[r2SCAN on r2SCAN+rVV10 geometries] bare, distorted (100) surface of cubic TaN, C atom (bonded to 3 H and S) of intact adsorbed MeSH, surface coverage 0.65 nm⁻² (remark: the thin slab distorts; the surface is metastable, as it has a lower form): ground-state Bader charge of C = -0.09 e, C Bader charge (core-hole state, incl. hole charge) = -1.14 e, Bader electrons gained by the adsorbate upon core-hole creation (overestimates the charge transfer) = 0.77
[r2SCAN on r2SCAN+rVV10 geometries] clean Cu(100), C atom (bonded to 3 H and C; one of 2 alike) of intact adsorbed Ru(EtCp)2, surface coverage 0.99 nm⁻² (remark: partly dissociated, with a bond stretched by over 18%): ground-state Bader charge of C = 0.03 e, C Bader charge (core-hole state, incl. hole charge) = -1.09 e, Bader electrons gained by the adsorbate upon core-hole creation (overestimates the charge transfer) = 0.63, max–min spread in initial-state C 1s chemical shifts among like atoms = 0.12 eV
[r2SCAN on r2SCAN+rVV10 geometries] bare MgO(100), C atom (bonded to 3 H and N; one of 4 alike) of intact adsorbed Hf(NEtMe)4, coverage 0.71 per nm²: ground-state Bader charge of C = 0.33 e, C Bader charge (core-hole state, incl. hole charge) = -0.79 e, Bader electrons gained by the adsorbate upon core-hole creation (overestimates the charge transfer) = 0.13, max–min spread in initial-state C 1s chemical shifts among like atoms = 0.61 eV
[r2SCAN meta-GGA] HfB2 (space group P6/mmm), interstitial C, most stable site, C next to 2 B: Bader charge on C = -2.52 e, volume of the C atom's Bader basin = 10.5 Å³
[r2SCAN meta-GGA] 4H-SiC (space group P6_3mc), Al-P pair (Al_Si–P_C), 4H stacking, q = 0, on lattice sites C (4 × Si, d = 1.89 Å) and Si (4 × C, d = 1.88–1.89 Å): average Bader charge of 3 C atoms 2.4 Å from the defect center = -2.79 e, average Bader charge of 3 Si atoms 2.7 Å from the defect center = 2.66 e, average Bader charge of 4 Si atoms 3.2 Å from the defect center = 2.75 e, average Bader charge of 3 Si atoms 3.7 Å from the defect center = 2.74 e, q_Bader(C) for one atom 3.9 Å from the defect center = -2.74 e, q_Bader(Si) for one atom 4.3 Å from the defect center = 2.72 e
[r2SCAN on r2SCAN+rVV10 geometries] amorphous HfO2 with 6.7 OH groups/nm², C atom (in C2H5Zn; bonded to 2 H, C and Zn) of the adsorbed product of the step O-H* + ZnEt2 → O-ZnEt* + C2H6, surface coverage 0.84 nm⁻² (remark: one small patch, and a learned potential made the glass; the product may have lower forms): ground-state Bader charge of C = -0.30 e, C Bader charge (core-hole state, incl. hole charge) = -1.15 e, Bader electrons gained by the adsorbate upon core-hole creation (overestimates the charge transfer) = 0.18
[r2SCAN on r2SCAN+rVV10 geometries] hydroxylated α-Al2O3(0001) surface with 15.3 bridging OH groups per nm², C atom (in a molecule with no bond to the surface; bonded to 2 N) of intact adsorbed 1,3-dimethylimidazol-2-ylidene, surface coverage 0.73 nm⁻²: ground-state Bader charge of C = 0.82 e, C Bader charge (core-hole state, incl. hole charge) = 0.00 e, Bader electrons gained by the adsorbate upon core-hole creation (overestimates the charge transfer) = 0.12
[r2SCAN on r2SCAN+rVV10 geometries] β-Si3N4(0001) surface with 6.0 OH and 6.0 NH groups per nm², C atom (bonded to 3 H and C; 1.8 Å above the adsorbate-free surface's top heavy atom; one of 2 alike) of intact adsorbed GaEt3, surface coverage 0.67 nm⁻² (remark: the surface is metastable, as it has a lower form): ground-state Bader charge of C = 0.02 e, C Bader charge (core-hole state, incl. hole charge) = -1.09 e, Bader electrons gained by the adsorbate upon core-hole creation (overestimates the charge transfer) = 0.06, max–min spread in initial-state C 1s chemical shifts among like atoms = 0.17 eV
[r2SCAN on r2SCAN+rVV10 geometries] clean W(110), C atom (bonded to 2 H and 2 C) of intact adsorbed butanal, surface coverage 0.88 nm⁻²: ground-state Bader charge of C = 0.10 e, C Bader charge (core-hole state, incl. hole charge) = -1.06 e, Bader electrons gained by the adsorbate upon core-hole creation (overestimates the charge transfer) = 0.45
[r2SCAN meta-GGA] an extra C atom in amorphous Mo2C, in one cell, at the highest saddle of the easiest endless path, with nearby atoms C 1.41, Mo 2.02, Mo 2.11, Mo 2.22, Mo 2.32, Mo 2.46 Å away (remark: a learned potential made the glass): C Bader charge = -0.87 e, C partial volume (approx.) = 12.5 Å³, max. displacement u_max of the host atoms (reached by C) = 1.02 Å
[r2SCAN on r2SCAN+rVV10 geometries] hydroxylated anatase TiO2(001), with 4.7 terminal OH per nm², C atom (bonded to H, O and C, and to O of the surface) of intact adsorbed butanal, coverage 0.78 per nm² (remark: the real surface's full reconstruction is left out; at best metastable, as a reacted form is lower; a bond of the surface opens): ground-state Bader charge of C = 0.99 e, C Bader charge (core-hole state, incl. hole charge) = -0.03 e, Bader electrons gained by the adsorbate upon core-hole creation (overestimates the charge transfer) = 0.63
[r2SCAN on r2SCAN+rVV10 geometries] clean Co(0001), C atom (in C2H5; bonded to 3 H and C, and to Co of the surface) of the adsorbed product of the step ZnEt* → Zn* + Et* (earlier: ZnEt2 dissociates at its bond to Et), surface coverage 1.19 nm⁻² (remark: the product may have lower forms): ground-state Bader charge of C = -0.04 e, C Bader charge (core-hole state, incl. hole charge) = -1.10 e, Bader electrons gained by the adsorbate upon core-hole creation (overestimates the charge transfer) = 0.61